{"compound": "amorphous In-Zn oxide (In:Zn = 1:3)", "system": "In atom (bonded to 5 O; 3.84 Å from the defect) at interstitial H (charge +1; as a hydroxyl; nearest metals Zn at 2.4 Å, In at 2.5 Å, Zn at 2.5 Å, In at 2.6 Å and Zn at 3.0 Å)", "method": "r2SCAN", "remark": "not checked against measurements; a learned potential made the glass; without the cell's charged background, about 0.2 eV higher per unit of positive charge; with the core hole its sign may differ", "initial-state ΔBE(In 1s) vs. the In mean in the defect-free film [eV]": 0.17, "In 1s binding energy shift without final-state effects, relative to the same atom in the absence of the defect [eV]": -0.01}
{"compound": "the gas-phase silylation VOCl3 + Si2Cl6 → VO(SiCl3)Cl2 + SiCl4", "method": "ωB97M-V//ωB97X-D3(BJ)", "remark": "not checked against measurements; a species has a lower, rearranged form", "enthalpy of reaction at 298 K [kJ/mol]": -3.0, "reaction Gibbs energy Δ_rG at 100 °C and 1 bar [kJ/mol]": -4.8, "reaction Gibbs energy Δ_rG at 200 °C and 1 bar [kJ/mol]": -5.1, "reaction Gibbs energy Δ_rG at 300 °C and 1 bar [kJ/mol]": -5.4, "reaction Gibbs energy Δ_rG at 400 °C and 1 bar [kJ/mol]": -5.6}
{"compound": "reactant complex of the gas-phase oxidative addition Ru(dmbd)(CO)2 + H2S → RuH(dmbd)(SH)(CO)2", "system": "singlet; dmbd: 2,3-dimethylbutadiene", "method": "ωB97X-D3(BJ)", "entropy minus the summed entropies of the isolated reactants, all at 1 bar and 298 K [J/(mol K)]": -156.4, "q_Hirshfeld (first reactant fragment) [e]": -0.18}
{"compound": "W-site Sn in amorphous W50Si20N30", "system": "sample mean, one value per site", "method": "r2SCAN", "remark": "not checked against measurements; a learned potential made the glass; the glass settled further at some sites", "substitution energy relative to bulk Sn and bulk W [eV]": 2.12}
{"compound": "In-Ga-Zn oxide (amorphous, 3:1:2 metal atomic ratio)", "system": "In atom (bonded to 6 O; 3.84 Å from the defect) at an O vacancy holding two H (charge 0; as two H on metals; the missing O was bonded to 4 In; nearest metals In at 2.1 Å, In at 2.2 Å, In at 2.5 Å, In at 2.5 Å and Ga at 3.6 Å)", "method": "LAK on r2SCAN geometries", "remark": "such values missed their lab check, which had only other elements; a learned potential made the glass", "¹¹⁵In nuclear quadrupole coupling constant (C_Q) [MHz]": 62}
{"compound": "InGaZnO4 in the amorphous state", "system": "In atom (with a share of the trapped electrons; neighbours O at 2.17, 2.22 and 2.23 Å; nearest metal Zn at 2.58 Å; 1.42 Å from the defect) at an O vacancy with one H 2.7 Å away (charge -1; as H on metal; the missing O was bonded to 1 In and 3 Zn; the metals nearest to the vacant site are In at 1.4 Å, Zn at 2.2 Å, Zn at 2.4 Å, Zn at 3.0 Å and In at 3.2 Å)", "method": "r2SCAN ΔSCF", "remark": "not checked against measurements; a learned potential made the glass; metals trap two of the electrons, and in HSE06 such forms are almost never as stable as charge +1; includes a lasting rearrangement of the glass; without the cell's charged background, about 0.2 eV higher per unit of positive charge", "E_B(In 3d) − ⟨E_B(In 3d, defect-free film)⟩ [eV]": -0.33}
{"compound": "amorphous In2O3", "system": "In atom (bonded to 5 O; to 4 O without the defect; 2.80 Å from the defect) at interstitial H (charge -1; as a hydroxyl; nearest metals In at 2.5 Å, In at 2.6 Å, In at 2.8 Å, In at 2.9 Å and In at 3.3 Å)", "method": "r2SCAN", "remark": "not checked against measurements; a learned potential made the glass; it may ionize in a larger cell; metals trap two of the electrons, and in HSE06 such forms are almost never as stable as charge +1; without the cell's charged background, about 0.2 eV higher per unit of positive charge; with the core hole its sign may differ", "initial-state ΔBE(In 1s) vs. the In mean in the defect-free film [eV]": -0.01, "In 1s binding energy shift without final-state effects, relative to the same atom in the absence of the defect [eV]": -0.52}
{"compound": "gas-phase dissociative ionization e⁻ + ReO2(NMe2) → ReO2 + NMe2⁺ (rearranged) + 2 e⁻", "method": "ωB97M-V//ωB97X-D3(BJ)", "remark": "not checked against measurements", "0 K thermochemical threshold energy [eV]": 10.20}
{"compound": "α-Al2O3", "space_group": "R-3c, #167", "system": "Cl atom occupying an O lattice site neighboring a Zn atom occupying an Al lattice site, most stable configuration of each charge state", "method": "HSE06", "remark": "the supercell may bias an open shell's anisotropy; not checked against measurements", "change in defect formation energy at -1.5% volumetric strain under hydrostatic deformation, charge state +1, Fermi level at the VBM [meV]": 426, "change in defect formation energy at +1.5% volumetric strain under hydrostatic deformation, charge state +1, Fermi level at the VBM [meV]": -419, "change in defect formation energy at -2% biaxial strain in the (001) plane for charge state +1, with the Fermi level at the VBM [meV]": 966, "change in defect formation energy at +2% biaxial strain in the (001) plane for charge state +1, with the Fermi level at the VBM [meV]": -737, "formation energy at -1% strain under [100] uniaxial stress relative to the unstrained crystal, charge state +1, energetically most favourable orientation, Fermi level at the valence band maximum [meV]": 155, "formation energy at +1% strain under [100] uniaxial stress relative to the unstrained crystal, charge state +1, energetically most favourable orientation, Fermi level at the valence band maximum [meV]": -143}
{"compound": "Cr at the Σ5 (310)[001] symmetric tilt grain boundary in fcc Rh", "system": "one solute atom per 0.91 nm²", "method": "PBEsol", "remark": "the same calculation in r2SCAN missed its lab check", "segregation energy at the most stable site, relative to a substitutional site in bulk Rh (negative = favorable segregation) [eV]": -0.14}
{"compound": "SiTa2", "space_group": "I4/mcm, #140", "system": "freestanding 1.6 nm (110) film, 15 atomic planes, Ta termination top and bottom, bulk-truncated d_12(Ta–Si) = 0.75 Å, 300 K, I ∥ [1-1-1]", "method": "PBEsol on rescaled r2SCAN geometries", "remark": "not checked against measurements", "ballistic electrical conductance per unit transverse length [G₀/nm]": 11.0, "area-specific ballistic conductance G_bal/A [×10¹⁵ S/m²]": 0.536, "bulk-normalized ballistic conductance per area": 1.21, "CRTA conductivity divided by the bulk value at identical τ": 0.989}
{"compound": "H-passivated Ge(100)-2×1 surface made up of H–Ge–Ge–H dimers", "system": "band of the C-C stretch of CH3 bonded to C (mixed with the rock of CH3 bonded to C; N-C stretch of CH2 bonded to C and N; the lower in wavenumber of 2 such; 3 modes per cell) at the reacting site after the step Ge-H* + Hf(NEtMe)4 → Ge-Hf(NEtMe)3* + HNEtMe, cell covering 1.3 square nanometres", "method": "r2SCAN+rVV10", "remark": "the product may have lower forms", "average length of the stretching bonds [Å]": 1.521, "Cartesian interatomic force constant along the bond [eV/Å²]": 18.5, "participation of the named motion in the band [%]": 22}